Within r2SCAN meta-GGA, Cu5Sc6Ge [Immm] is found to have a real permittivity ε′ at 633 nm of 0.20 and an imaginary part of the dielectric constant at a wavelength of 633 nm of 10.